Calculated properties

compound, functional, remark, Ea from the adsorbed reactant [eV]
surface reaction CH2CNC_ads → CHCNC_ads + H_ads on single-crystal Ru(10-15), rev-vdW-DF2, this method missed its lab check, 0.88